Computed values

Calculations on Ta3Nb2CN4 in P-6m2, #187 with SCAN yield a formation enthalpy of -1.11 eV/atom.
Calculations on Ni6Ga4AlSn in I4/mmm, #139 with vdW-DF2 (remark: doubtful: it includes the strain energy of another functional's geometry) yield a formation enthalpy of 0.02 eV/atom.
Calculations on Sc6CoO12 in R-3, #148 with HSE yield a formation enthalpy of -2.93 eV/atom.
With r²SCAN, we obtain for InGa2BSb4 in R3m, #160 a formation enthalpy of 0.07 eV/atom.